Crystal  Symmetry  System  Method  Remark  Median energy of the optical transitions [eV]  Energy relative to the unstrained cell [meV/atom]  Mean in-plane stress, positive in tension [GPa]
post-perovskite MgGeO$_3$  Cmcm, No. 63  -1% (100) biaxial strain  DFT-r2SCAN  -  11.84  3.117  -5.021
LaYbH2O4  Pm  -1.6% biaxial strain in the (100) plane  DFT-PBEsol  4f levels left out  9.559  3.699  -3.057